We ran GGA-PBE on magnesium germanium nitride (P3m1, #156) (at a (0001) biaxial strain of -0.5%, indices referred to the ordered structure's axes) and found that its computed HOMO-LUMO energy gap ΔE_HL is 0.155 eV.